RuCoPd2Si8 (space group P2/m, #10), neutral silicon vacancy (next to 2 Co, 1 Pd, 1 Ru and 6 Si), 24-atom simulation cell; LDA; DOS within ~0.4 eV of EF 0.406 states/eV per atom
SiSn (space group Pm, #6); GGA-PBE; DOS within ~0.4 eV of EF 0.119 states/eV per atom
Al2Cu (space group Cmcm), neutral Cu vacancy, 36-atom cell; r²SCAN; DOS within ~0.4 eV of EF 0.321 states/eV per atom
TaNb2P3 (space group P-6m2, #187); GGA-PBEsol; DOS within ~0.4 eV of EF 0.273 states/eV per atom
ZrTi2PdSi4 (space group Pm, #6), gold dopant on a palladium site, on 1 of 4 sublattice sites; GGA-PBE; DOS within ~0.4 eV of EF 0.620 states/eV per atom
NbWTi2O8 (space group Cmmm, #65); GGA-PBEsol; DOS within ~0.4 eV of EF 0.496 states/eV per atom
Fe5ZnO8 (space group F-43m, #216), neutral iron vacancy (6-fold site), 28-atom simulation cell; GGA-PBEsol (remark: doubtful); DOS within ~0.4 eV of EF 0.626 states/eV per atom
Hf2SSe2Te (space group P3m1); r²SCAN; DOS within ~0.4 eV of EF 0.117 states/eV per atom
CoNi2O3 (space group P-3m1, #164); GGA-PBEsol; DOS within ~0.4 eV of EF 1.068 states/eV per atom; spin polarization P close to the Fermi level -40.27 %; largest atomic spin magnetic moment 2.237 μB
SnPtSe4 (space group P2/m); r2SCAN+D3(BJ); DOS within ~0.4 eV of EF 0.055 states/eV per atom
Sr2RuNbO6 (space group I4/m), neutral O vacancy (6-fold site), 30-atom cell; PW91; DOS within ~0.4 eV of EF 0.317 states/eV per atom; spin polarization P close to the Fermi level -66.32 %; total magnetization of the cell 2.997 μB; largest atomic spin magnetic moment 1.177 μB
Ga4Sb3As (space group P-43m); GGA-PBE; DOS within ~0.4 eV of EF 0.045 states/eV per atom; VRH shear modulus G 30.98 GPa; modulus of elasticity (Hill average) 76.55 GPa; energy of mixing ΔE_mix (reference states: GaSb and GaAs, both in space group F-43m) 21.00 meV/atom; Poisson's ratio (Hill) 0.235; Vickers hardness (empirical model) 4.678 GPa
TaSnS2Se2 (space group Pm), Cl substituting for S (next to 2 Sn and 1 Ta), 1 in 8; PBE+D3(BJ); DOS within ~0.4 eV of EF 0.315 states/eV per atom
Zr2TaC2N (space group I4/mmm, #139), neutral nitrogen vacancy, 30-atom simulation cell; MS2; DOS within ~0.4 eV of EF 0.266 states/eV per atom
ScGaSb2 (space group R-3m, #166), zinc dopant on a gallium site, 14.3% Zn doping; revPBE; DOS within ~0.4 eV of EF 0.644 states/eV per atom
4H-Ag (space group P63/mmc, #194), gold at a substitutional site (site 2 of 2), 25% Au doping; GGA-PBEsol (remark: doubtful); DOS within ~0.4 eV of EF 0.272 states/eV per atom